Calculated properties

r²SCAN predicts that Sr4HfV3O12 (Im-3m) has a magnetic moment of 0.15 μ_B/atom.
r2SCAN+rVV10 predicts that Nb2SeO6 (#3) has a magnetic moment of 0.00 μ_B/atom.
r²SCAN predicts that Ta4B3 (I-43d) has a magnetic moment of 0.00 μ_B/atom.
r²SCAN predicts that GeMoO4 (C2/m) has a magnetic moment of 0.00 μ_B/atom.
r2SCAN+U predicts that PtTiF4 (#51) has a magnetic moment of 0.10 μ_B/atom.
r2SCAN+rVV10 gives CrSn3P4 (#2) (remark: the magnetic order is undecided) a magnetic moment of 0.00 μ_B/atom.
GGA-PBEsol gives rock-salt germanium monoselenide a magnetic moment of 0.00 μ_B/atom.
HSE gives NaCaBiO4 (#91) a magnetic moment of 0.00 μ_B/atom.
r2SCAN+rVV10 predicts that YAl3S6 (#142) has a magnetic moment of 0.00 μ_B/atom.
r²SCAN predicts that Li4Hg2O3 (P4/mmm) has a magnetic moment of 0.00 μ_B/atom.
r2SCAN+U predicts that Li2CoMn7Fe2W4O24 (P1) (remark: the magnetic order is undecided) has a magnetic moment of 0.70 μ_B/atom.
r²SCAN predicts that ZrAu2Al2 (F-43m) has a magnetic moment of 0.00 μ_B/atom.